Relaxed structures from a DFT study of these cases:
- an O vacancy with added S near the interface of amorphous Al2O3 on amorphous InGaZnO4
- an O vacancy near the interface of amorphous Al2O3 on amorphous InGaZnO4

They can include metastable forms and reference structures, such as a clean host or a free molecule. Learned potentials proposed many of the starting structures, and made any amorphous part.

A periodic cell (Al52Ga20In20O157SZn20, charge +6), relaxed in HSE06:
270
Lattice="11 0 0 0 11 0 0 0 25.6374" pbc="T T T"
O 0.824 10.179 0.078
Ga 5.079 4.406 0.344
O 6.978 8.833 0.301
In 2.187 3.794 0.371
Zn 3.748 1.039 0.514
O 5.604 2.626 0.717
Zn 5.303 9.679 0.824
O 9.286 4.483 1.139
In 10.817 6.083 1.089
In 2.962 7.066 1.203
O 1.079 7.851 1.21
O 3.679 5.191 1.258
In 8.758 8.597 1.305
O 10.903 1.21 1.555
Zn 10.636 3.094 1.586
O 2.876 2.282 1.684
Zn 1.78 9.721 1.674
O 3.641 8.94 1.9
O 4.991 0.173 2.037
O 0.856 4.523 2.191
O 6.159 4.98 2.169
S 6.065 6.52 2.217
Ga 5.885 1.75 2.328
O 7.505 6.945 2.366
O 8.981 10.1 2.649
O 9.971 7.229 2.665
Ga 10.435 0.195 2.993
O 7.509 1.51 3.051
O 0.706 9.776 3.332
O 1.868 6.745 3.442
Ga 2.961 1.97 3.466
Zn 8.825 6.005 3.617
O 5.46 6.719 3.613
O 4.839 2.425 3.74
Ga 0.389 7.893 3.668
In 4.326 9.924 3.686
Ga 1.676 4.854 3.822
Zn 5.336 4.458 4.006
Zn 8.431 2.771 4.085
O 2.914 0.315 4.227
O 6.227 9.375 4.216
O 1.738 2.981 4.327
In 7.795 10.75 4.271
O 9.453 4.335 4.381
O 10.001 1.269 4.487
O 3.539 4.913 4.533
Zn 3.513 6.85 4.581
O 3.259 8.698 5.085
Zn 1.665 9.974 5.057
O 6.747 3.692 5.16
O 8.138 6.748 5.344
Ga 5.668 2.201 5.509
Zn 0.11 3.02 5.473
In 6.44 7.842 5.536
O 0.05 8.004 5.468
O 1.057 5.001 5.663
O 6.722 0.773 5.8
O 8.975 10.004 5.813
In 2.817 3.933 6.311
In 8.622 4.795 6.251
O 4.91 6.761 6.356
O 4.136 2.224 6.49
In 9.972 0.605 6.731
Zn 0.608 6.538 6.688
In 9.218 8.159 6.721
O 1.012 10.698 6.733
O 9.609 2.776 6.888
Zn 2.727 0.904 7.073
O 1.409 2.562 7.1
In 3.783 8.32 7.144
O 4.263 10.37 7.303
O 9.776 6.188 7.473
O 7.036 8.65 7.498
Zn 5.63 5.451 7.711
O 1.83 7.736 7.71
In 6.566 10.799 7.653
O 4.027 4.397 7.913
O 7.41 4.559 7.886
Ga 0.94 9.371 8.034
O 8.523 0.472 8.279
O 6.104 1.874 8.539
O 10.232 8.912 8.505
In 8.082 2.61 8.56
Ga 4.455 2.711 8.575
In 0.333 3.122 8.809
O 0.023 1.05 9.149
O 3.385 1.181 9.067
Zn 8.684 5.568 9.116
O 4.254 8.395 9.185
Ga 4.006 10.296 9.217
O 2.058 9.822 9.431
O 5.908 6.163 9.484
O 9.526 3.838 9.608
In 6.354 8.195 9.7
O 5.887 10.386 9.702
Zn 2.289 7.699 9.79
Zn 1.67 0.622 10.059
O 1.706 3.939 10.068
O 8.347 7.167 10.184
Ga 10.042 7.97 10.152
In 9.493 0.265 10.334
O 4.576 3.456 10.374
Zn 6.159 1.259 10.541
O 0.531 7.001 10.506
O 8.024 1.762 10.581
Ga 4.738 5.304 10.6
O 3.241 6.443 10.886
Ga 2.927 3.049 11.2
O 9.782 9.434 11.264
O 2.206 1.448 11.662
In 9.194 3.054 11.746
In 1.277 5.389 11.722
O 3.417 9.396 11.889
Zn 7.533 6.411 12.039
O 5.923 8.527 12.002
Ga 4.257 7.566 12.089
O 10.219 1.118 12.165
O 5.309 1.228 12.232
O 5.456 5.986 12.204
O 10.941 3.848 12.367
O 8.127 4.671 12.444
Zn 4.97 10.377 12.53
O 2.911 4.238 12.55
Ga 0.897 1.292 12.929
Ga 9.819 9.007 13.075
O 8.323 7.858 13.236
Ga 2.257 9.144 13.321
Zn 4.386 4.855 13.537
O 0.522 8.29 13.451
O 3.201 7.421 13.567
Ga 6.047 2.027 13.681
O 7.93 2.22 13.729
O 0.826 5.601 13.83
Ga 6.712 8.52 13.813
O 1.446 10.782 13.826
O 5.943 3.815 14.025
Al 7.749 4.161 14.094
O 6.256 10.261 14.128
Al 0.025 4.06 14.164
O 0.59 2.339 14.391
O 9.519 10.104 14.521
Al 0.674 7.047 14.73
In 9.332 1.184 14.908
O 9.385 3.934 14.927
O 7.425 5.675 15.077
O 3.041 9.312 15.131
O 5.701 7.699 15.241
O 4.095 5.753 15.339
Al 3.628 7.595 15.348
O 5.355 1.528 15.371
O 10.184 7.315 15.614
Al 1.834 10.505 15.562
Al 6.186 0.017 15.721
O 3.012 3.396 15.718
Al 5.788 5.805 15.863
O 1.967 6.865 15.908
Al 2.423 5.058 16.003
Al 9.79 9.072 15.975
Al 1.331 2.522 16.1
O 0.629 4.252 16.067
Al 8.621 6.575 16.068
O 7.834 0.393 16.275
O 2.177 1.007 16.304
O 8.156 8.352 16.297
Al 4.567 2.833 16.371
O 0.4 9.761 16.377
O 10.432 1.925 16.621
Al 9.763 3.655 16.733
O 5.693 4.2 16.78
O 5.51 9.854 16.846
Al 6.493 8.313 16.913
O 8.037 2.929 17.308
O 8.906 5.244 17.255
O 3.962 7.734 17.282
O 6.63 6.502 17.39
Al 7.218 4.443 17.639
Al 7.918 1.268 17.804
O 2.504 5.19 17.772
Al 4.152 9.367 17.836
O 2.713 10.236 17.824
O 4.247 2.007 17.894
O 1.497 2.609 18.047
Al 2.603 1.102 18.125
Al 2.58 6.906 18.092
Al 0.933 9.675 18.089
O 1.32 8.028 18.518
O 10.306 3.607 18.554
Al 1.162 4.337 18.607
O 10.172 9.193 18.642
O 6.467 0.687 18.654
Al 10.834 1.849 18.677
O 6.761 8.634 18.685
O 0.825 0.28 18.864
O 9.242 0.873 18.892
O 0.177 5.826 18.942
Al 9.498 5.181 19.173
Al 7.201 6.922 19.15
O 8.94 6.92 19.281
Al 10.685 7.535 19.265
O 7.316 4.895 19.353
Al 5.051 1.632 19.451
Al 6.411 10.164 19.628
O 4.625 9.366 19.724
Al 9.409 10.326 19.738
O 3.372 6.726 19.753
O 3.36 0.944 19.877
O 1.974 4.231 20.247
O 0.44 1.983 20.483
O 5.843 2.906 20.477
O 5.973 6.675 20.462
Al 4.564 7.718 20.548
O 7.889 9.954 20.587
Al 0.929 0.254 20.713
Al 6.066 4.761 20.72
O 2.042 9.749 20.822
O 5.646 0.367 20.919
Al 2.918 5.515 20.94
Al 3.694 10.524 20.881
O 9.725 4.934 20.957
O 0.02 7.578 21.012
O 10.364 10.51 21.171
Al 1.391 3.058 21.421
O 4.398 4.804 21.69
Al 1.557 8.23 21.739
Al 6.584 1.757 21.755
Al 0.101 5.877 21.773
O 8.303 2.408 21.935
O 1.871 6.409 22.02
Al 8.744 4.093 22.089
O 3.734 8.162 22.055
O 7.132 4.859 22.185
Al 7.829 9.942 22.337
O 2.829 2.534 22.392
O 1.123 0.479 22.509
O 0.612 4.139 22.518
O 3.805 10.891 22.657
Al 4.187 3.51 22.919
O 6.368 9.191 22.917
Al 10.727 10.326 22.925
O 7.396 0.518 23.018
O 9.199 9.226 23.131
Al 2.56 0.993 23.233
O 5.638 2.489 23.169
O 10.26 6.122 23.326
O 0.762 8.864 23.299
Al 8.77 1.64 23.555
Al 6.683 5.725 23.61
Al 5.157 10.334 23.576
Al 3.83 7.682 23.74
O 9.269 3.78 23.82
Al 9.432 7.58 23.754
O 5.277 6.685 23.987
O 7.758 7.057 23.961
O 10.142 0.651 24.085
Al 10.98 4.381 24.105
Al 6.401 8.151 24.4
O 3.874 3.907 24.61
O 4.707 8.978 24.657
Al 6.162 1.891 24.773
O 2.506 7.614 24.826
O 2.282 1.146 24.924
O 5.286 0.414 24.96
O 6.689 4.703 25.046
O 7.873 2.082 25.067
Al 0.915 8.494 25.074
O 0.358 2.866 25.246
O 0.969 5.333 25.214
Al 0.463 0.971 25.403
Ga 8.283 3.851 25.438
O 10.047 7.859 25.416

A periodic cell (Al52Ga20In20O157SZn20, charge +5, net moment 1 μB), relaxed in HSE06:
270
Lattice="11 0 0 0 11 0 0 0 25.6374" pbc="T T T"
O 7.353 9.084 0.069
O 0.544 10.067 0.18
In 2.466 3.822 0.279
Zn 3.702 0.892 0.577
Zn 5.893 10.18 0.612
O 5.656 2.8 0.935
In 3.162 7.189 1.045
Ga 5.601 4.65 1.057
O 1.207 7.746 1.129
O 3.9 5.315 1.15
In 10.945 6.065 1.155
In 9.093 8.852 1.2
O 9.283 4.221 1.286
Zn 10.913 3.065 1.526
O 0.011 1.184 1.586
O 2.938 2.301 1.646
Zn 1.68 9.659 1.717
O 3.518 9.043 1.906
O 5.139 0.216 2.012
O 0.967 4.542 2.191
S 6.009 7.523 2.183
Ga 5.911 1.837 2.449
O 7.491 7.478 2.381
O 6.57 4.762 2.61
O 9.981 7.297 2.61
O 8.98 10.282 2.65
Zn 8.203 3.608 3.004
Ga 10.508 0.244 3.073
O 7.573 1.786 3.14
Ga 2.996 2.042 3.445
O 0.654 9.724 3.39
O 5.323 7.143 3.48
O 1.727 6.777 3.584
In 4.341 9.957 3.597
Zn 8.657 6.335 3.674
O 4.835 2.454 3.846
Ga 0.292 7.904 3.811
Ga 1.631 4.897 3.888
O 2.876 0.331 4.028
Zn 5.33 4.679 4.067
In 7.861 0.038 4.35
O 1.772 3.012 4.335
O 9.239 4.572 4.281
O 6.235 9.653 4.324
O 3.496 5.012 4.541
O 10.252 1.182 4.637
Zn 3.408 6.952 4.608
Zn 1.713 10.11 5.026
O 3.257 8.809 5.103
O 7.967 6.862 5.406
Zn 0.106 2.866 5.458
Ga 5.639 2.357 5.613
O 6.329 4.074 5.621
O 10.891 7.959 5.571
In 6.347 8.065 5.581
O 0.977 4.928 5.711
O 6.779 0.995 5.915
O 8.895 10.048 5.861
In 8.489 4.725 6.186
In 2.782 3.919 6.314
O 4.872 6.835 6.293
O 4.076 2.195 6.561
Zn 0.489 6.463 6.72
O 1.022 10.654 6.749
In 9.975 0.582 6.804
In 9.107 8.167 6.762
O 9.64 2.779 6.957
O 1.402 2.504 7.105
Zn 2.69 0.874 7.153
In 3.726 8.317 7.17
O 4.247 10.361 7.359
Zn 5.652 5.317 7.474
O 9.666 6.156 7.453
O 6.98 8.728 7.559
O 1.782 7.671 7.7
In 6.49 10.868 7.68
O 3.976 4.409 7.931
O 7.447 4.501 7.955
Ga 0.895 9.303 8.006
O 8.474 0.456 8.328
O 10.181 8.891 8.509
O 6.049 1.883 8.598
In 8.063 2.589 8.585
Ga 4.386 2.699 8.58
In 0.269 3.099 8.755
O 10.963 1.02 9.144
O 3.341 1.148 9.118
Zn 8.684 5.53 9.1
O 4.193 8.375 9.217
O 5.829 6.161 9.283
Ga 3.96 10.265 9.283
O 1.986 9.774 9.427
In 6.314 8.163 9.627
O 9.523 3.813 9.676
Zn 2.214 7.652 9.77
O 5.833 10.374 9.755
Zn 1.608 0.585 10.045
O 1.652 3.909 10.04
Ga 9.979 7.932 10.137
O 8.286 7.125 10.177
In 9.423 0.228 10.331
O 4.504 3.452 10.377
Ga 4.688 5.312 10.414
O 0.453 6.936 10.467
Zn 6.098 1.269 10.553
O 7.973 1.746 10.609
O 3.184 6.395 10.844
Ga 2.866 3.041 11.206
O 9.72 9.392 11.243
O 2.155 1.426 11.643
In 9.176 3.014 11.739
In 1.184 5.312 11.662
O 3.41 9.384 11.842
Zn 7.507 6.372 11.995
Ga 4.235 7.532 12.007
O 5.901 8.488 12.001
O 5.437 5.939 12.06
O 10.133 1.009 12.206
O 5.257 1.214 12.249
O 0.017 3.587 12.369
O 8.181 4.668 12.466
Zn 4.989 10.34 12.485
O 2.807 4.202 12.599
Ga 0.834 1.292 12.887
Ga 9.789 8.992 13.048
O 8.307 7.818 13.234
Ga 2.253 9.135 13.276
Zn 4.371 4.855 13.428
O 0.512 8.301 13.398
O 3.211 7.395 13.505
Ga 6.014 2.021 13.675
O 7.891 2.204 13.721
O 0.508 5.606 13.653
Ga 6.689 8.477 13.788
O 1.454 10.777 13.787
O 5.917 3.821 14.001
Al 10.993 3.984 14.145
Al 7.741 4.122 14.085
O 6.253 10.221 14.119
O 0.475 2.203 14.441
O 9.509 10.079 14.506
Al 0.617 7.005 14.617
In 9.367 1.18 14.849
O 9.361 3.854 14.936
O 7.429 5.623 15.086
O 3 9.261 15.113
O 5.698 7.639 15.228
O 4.08 5.7 15.313
Al 3.578 7.532 15.294
O 5.359 1.498 15.371
Al 1.796 10.474 15.515
O 10.182 7.302 15.579
O 2.999 3.344 15.747
O 1.929 6.769 15.743
Al 6.207 10.987 15.703
Al 5.772 5.743 15.825
O 0.645 4.216 15.946
Al 9.781 9.044 15.941
Al 2.4 5.011 15.996
Al 8.64 6.543 16.034
Al 1.313 2.475 16.112
O 7.858 0.394 16.238
O 2.147 0.947 16.32
O 8.156 8.309 16.296
Al 4.562 2.789 16.37
O 0.383 9.732 16.371
O 10.427 1.919 16.685
Al 9.748 3.641 16.737
O 5.684 4.156 16.78
O 5.513 9.806 16.817
Al 6.487 8.252 16.878
O 8.944 5.247 17.248
O 3.906 7.691 17.243
O 8.044 2.942 17.328
O 6.615 6.436 17.387
Al 7.216 4.462 17.625
Al 7.93 1.266 17.766
O 2.36 5.202 17.769
Al 4.147 9.322 17.797
O 4.229 1.951 17.882
O 2.7 10.171 17.856
O 1.504 2.583 18.049
Al 2.591 1.048 18.134
Al 0.925 9.621 18.079
Al 2.607 6.875 18.157
O 1.263 7.927 18.485
O 6.47 0.654 18.579
Al 10.838 1.829 18.643
O 10.348 3.643 18.555
Al 1.181 4.272 18.737
O 6.747 8.574 18.651
O 10.182 9.173 18.659
O 0.809 0.238 18.862
O 9.235 0.892 18.889
Al 7.218 6.885 19.134
Al 9.455 5.118 19.276
O 8.968 6.881 19.264
Al 10.668 7.528 19.338
Al 5.057 1.593 19.418
O 7.362 4.883 19.356
O 0.233 5.736 19.432
Al 6.416 10.133 19.556
O 3.461 6.671 19.734
O 4.639 9.332 19.695
Al 9.443 10.348 19.711
O 3.367 0.893 19.881
O 2.153 4.09 20.252
O 5.889 2.898 20.392
O 0.458 1.968 20.458
O 6.025 6.639 20.477
O 7.912 9.925 20.486
Al 4.623 7.696 20.557
Al 0.927 0.237 20.721
O 5.687 0.358 20.841
Al 6.106 4.744 20.758
O 2.028 9.725 20.831
Al 2.952 5.479 20.933
Al 3.699 10.46 20.886
O 9.568 4.866 21.048
O 10.933 7.678 21.075
O 10.335 10.547 21.183
Al 1.44 2.982 21.432
Al 0.081 5.842 21.601
Al 6.588 1.74 21.671
O 4.416 4.78 21.703
Al 1.527 8.212 21.764
O 1.84 6.408 21.882
O 3.757 8.165 22.019
O 8.288 2.301 22.064
Al 8.702 4.008 22.238
Al 7.856 9.792 22.212
O 7.081 4.787 22.299
O 2.821 2.435 22.433
O 0.645 4.121 22.439
O 1.121 0.459 22.528
O 3.91 10.851 22.649
O 6.373 9.06 22.718
Al 4.202 3.421 22.84
Al 10.707 10.324 22.933
O 7.245 0.311 22.994
O 5.655 2.443 22.998
O 9.211 9.176 23.101
Al 2.601 0.869 23.274
O 10.425 6.122 23.267
O 0.772 8.885 23.31
Al 5.462 10.567 23.484
Al 8.548 1.419 23.645
Al 6.677 5.724 23.719
Al 9.522 7.519 23.708
Al 4.034 7.958 23.73
O 9.338 3.897 23.917
O 7.843 7.013 23.933
Al 0.086 4.428 24.05
O 10.047 0.607 24.124
O 5.353 6.807 24.056
Al 6.576 8.23 24.322
O 4.142 3.497 24.605
O 2.658 7.827 24.744
O 4.994 9.196 24.654
Al 5.762 2.378 24.816
O 5.264 0.671 24.928
O 2.253 0.814 24.965
O 7.619 2.148 24.96
Al 0.95 8.459 25.054
O 0.534 2.823 25.201
O 6.761 4.752 25.198
O 1.1 5.303 25.219
Al 0.456 0.908 25.426
O 10.145 7.747 25.375
Ga 8.337 3.765 25.455

A periodic cell (Al52Ga20In20O157SZn20, charge +4), relaxed in HSE06:
270
Lattice="11 0 0 0 11 0 0 0 25.6374" pbc="T T T"
O 7.346 9.144 0.009
O 0.644 10.075 0.13
In 2.493 3.82 0.317
Zn 3.681 0.859 0.596
Zn 5.832 10.079 0.717
O 5.657 2.863 0.942
In 3.283 7.228 0.991
Ga 5.637 4.731 1.099
O 1.281 7.719 1.114
O 3.891 5.294 1.157
In 0.003 6.084 1.208
O 9.264 4.169 1.296
In 8.944 8.75 1.284
Zn 10.904 3.039 1.546
O 10.991 1.15 1.581
O 2.92 2.279 1.67
Zn 1.637 9.622 1.738
O 3.488 9.093 1.912
O 5.102 0.249 2.03
S 5.9 7.709 2.127
O 0.949 4.51 2.228
O 7.442 7.422 2.241
Ga 5.88 1.869 2.44
O 9.941 7.253 2.637
O 6.612 4.775 2.653
O 8.939 10.256 2.681
Zn 8.228 3.552 3.005
Ga 10.472 0.217 3.066
O 7.545 1.772 3.127
O 0.61 9.699 3.402
Ga 2.994 2.04 3.471
Zn 8.444 6.248 3.525
O 5.321 7.231 3.545
O 1.635 6.768 3.628
In 4.336 9.968 3.612
O 4.828 2.476 3.858
Ga 1.598 4.896 3.923
Ga 0.2 7.888 3.864
O 2.866 0.34 4.084
Zn 5.321 4.797 4.074
O 9.217 4.572 4.268
In 7.85 0.072 4.371
O 1.776 3.014 4.373
O 3.468 5.039 4.546
Zn 3.396 6.986 4.503
O 6.18 9.782 4.478
O 10.235 1.178 4.626
Zn 1.682 10.095 5.024
O 3.223 8.805 5.103
O 7.98 6.87 5.348
Zn 0.113 2.845 5.478
In 6.324 8.027 5.484
Ga 5.652 2.407 5.6
O 6.296 4.143 5.625
O 10.888 8.009 5.636
O 0.955 4.915 5.756
O 8.873 10.063 5.879
O 6.855 1.109 5.963
In 8.474 4.785 6.156
In 2.788 3.934 6.328
O 4.881 6.822 6.303
O 4.103 2.213 6.573
Zn 0.475 6.47 6.732
In 9.975 0.57 6.809
In 9.066 8.177 6.765
O 1.015 10.658 6.758
O 9.683 2.748 6.987
Zn 2.714 0.87 7.127
O 1.436 2.491 7.123
In 3.726 8.303 7.14
O 4.257 10.359 7.337
Zn 5.654 5.315 7.456
O 9.64 6.175 7.454
O 6.975 8.711 7.531
In 6.509 10.858 7.639
O 1.785 7.659 7.711
O 7.461 4.482 7.933
O 3.98 4.412 7.956
Ga 0.891 9.289 7.996
O 8.484 0.437 8.35
O 10.18 8.888 8.52
O 6.06 1.871 8.617
In 8.073 2.572 8.567
Ga 4.401 2.69 8.576
In 0.27 3.088 8.751
O 3.358 1.136 9.118
Zn 8.671 5.522 9.094
O 10.971 1.023 9.195
O 4.2 8.365 9.193
O 5.853 6.142 9.283
Ga 3.977 10.258 9.251
O 1.998 9.763 9.414
In 6.32 8.153 9.577
O 9.519 3.811 9.674
O 5.847 10.354 9.737
Zn 2.225 7.657 9.765
Zn 1.633 0.57 10.04
O 1.644 3.909 10.044
Ga 9.983 7.932 10.14
O 8.291 7.124 10.177
In 9.433 0.226 10.361
O 4.507 3.443 10.378
Ga 4.687 5.303 10.396
Zn 6.113 1.245 10.543
O 0.462 6.945 10.49
O 7.988 1.74 10.622
O 3.19 6.394 10.84
Ga 2.864 3.038 11.194
O 9.74 9.387 11.266
O 2.158 1.422 11.645
In 9.18 3.03 11.73
In 1.198 5.32 11.673
O 3.414 9.365 11.85
Zn 7.496 6.37 11.979
Ga 4.243 7.517 12.012
O 5.906 8.474 12.017
O 5.436 5.926 12.052
O 5.279 1.193 12.246
O 10.132 1.018 12.268
O 10.993 3.643 12.373
O 8.169 4.668 12.468
Zn 5.004 10.32 12.475
O 2.817 4.193 12.591
Ga 0.857 1.272 12.902
Ga 9.802 8.962 13.065
O 8.318 7.797 13.241
Ga 2.265 9.117 13.287
Zn 4.382 4.839 13.419
O 0.526 8.281 13.429
O 3.219 7.378 13.517
Ga 6.024 2.009 13.673
O 7.897 2.205 13.737
O 0.605 5.594 13.71
Ga 6.701 8.464 13.792
O 1.467 10.761 13.8
O 5.921 3.808 14.006
Al 7.749 4.116 14.088
O 6.271 10.21 14.118
Al 0.011 3.991 14.156
O 0.528 2.234 14.428
O 9.521 10.051 14.521
Al 0.648 7.002 14.665
In 9.377 1.153 14.823
O 9.378 3.868 14.938
O 7.433 5.615 15.088
O 3.025 9.252 15.115
O 5.704 7.629 15.23
O 4.094 5.689 15.305
Al 3.612 7.527 15.302
O 5.369 1.484 15.369
Al 1.823 10.462 15.529
O 10.196 7.284 15.607
O 3.013 3.33 15.73
Al 6.219 10.974 15.701
Al 5.782 5.73 15.832
O 1.958 6.777 15.803
O 0.656 4.211 15.996
Al 2.433 4.998 15.993
Al 8.646 6.524 16.044
Al 9.792 9.03 15.969
Al 1.323 2.468 16.107
O 7.871 0.37 16.231
O 2.162 0.946 16.314
O 8.162 8.29 16.302
Al 4.572 2.778 16.364
O 0.404 9.719 16.37
O 10.428 1.893 16.653
Al 9.742 3.611 16.742
O 5.691 4.144 16.782
O 5.524 9.796 16.814
Al 6.489 8.239 16.884
O 3.943 7.684 17.248
O 8.036 2.913 17.317
O 8.928 5.219 17.255
O 6.616 6.425 17.393
Al 7.218 4.435 17.638
Al 7.944 1.238 17.759
O 2.462 5.162 17.763
Al 4.16 9.318 17.802
O 2.719 10.179 17.832
O 4.24 1.948 17.879
O 1.504 2.57 18.047
Al 2.604 1.045 18.132
Al 2.61 6.86 18.119
Al 0.948 9.623 18.078
O 1.318 7.958 18.497
O 6.481 0.638 18.573
O 10.316 3.58 18.561
Al 1.166 4.286 18.65
O 10.192 9.148 18.632
Al 10.842 1.809 18.658
O 6.753 8.567 18.654
O 0.826 0.229 18.866
O 9.247 0.85 18.879
O 0.188 5.76 19.08
Al 7.218 6.875 19.141
Al 9.48 5.124 19.236
O 8.955 6.883 19.292
Al 10.691 7.492 19.288
Al 5.072 1.58 19.415
O 7.369 4.865 19.365
Al 6.425 10.124 19.56
O 3.431 6.67 19.733
O 4.644 9.328 19.687
Al 9.451 10.307 19.709
O 3.38 0.885 19.872
O 2.029 4.149 20.248
O 5.899 2.884 20.389
O 0.447 1.941 20.475
O 6.007 6.626 20.465
Al 4.61 7.687 20.532
O 7.917 9.912 20.497
Al 0.939 0.217 20.731
O 5.688 0.349 20.832
Al 6.109 4.729 20.755
O 2.048 9.722 20.831
Al 2.938 5.471 20.924
Al 3.721 10.462 20.895
O 9.677 4.87 21.027
O 0.005 7.577 21.028
O 10.36 10.494 21.172
Al 1.396 2.999 21.432
Al 6.594 1.732 21.681
O 4.407 4.752 21.667
Al 0.104 5.84 21.762
Al 1.562 8.194 21.755
O 1.872 6.376 21.95
O 8.297 2.315 22.047
O 3.745 8.173 21.991
Al 8.745 4.021 22.211
Al 7.847 9.797 22.229
O 7.119 4.807 22.277
O 2.808 2.435 22.383
O 1.126 0.43 22.538
O 0.641 4.104 22.516
O 6.357 9.079 22.735
O 3.922 10.862 22.659
Al 4.187 3.409 22.828
Al 10.709 10.302 22.939
O 7.246 0.33 22.983
O 5.651 2.449 22.997
O 9.209 9.166 23.096
Al 2.604 0.884 23.265
O 10.384 6.121 23.349
O 0.759 8.841 23.293
Al 5.456 10.573 23.536
Al 8.552 1.44 23.645
Al 6.694 5.725 23.711
Al 4.036 7.947 23.695
Al 9.51 7.54 23.784
O 9.326 3.857 23.916
O 5.351 6.798 24.001
O 7.834 7.027 23.959
O 10.045 0.603 24.112
Al 0.079 4.328 24.142
Al 6.558 8.232 24.327
O 4.115 3.479 24.587
O 2.664 7.793 24.703
O 4.964 9.176 24.667
Al 5.733 2.382 24.831
O 5.253 0.67 24.96
O 2.264 0.888 24.952
O 7.593 2.147 24.953
Al 0.971 8.447 25.055
O 0.5 2.799 25.222
O 6.765 4.778 25.202
O 1.091 5.264 25.256
Al 0.465 0.892 25.422
O 10.145 7.784 25.434
Ga 8.312 3.753 25.463
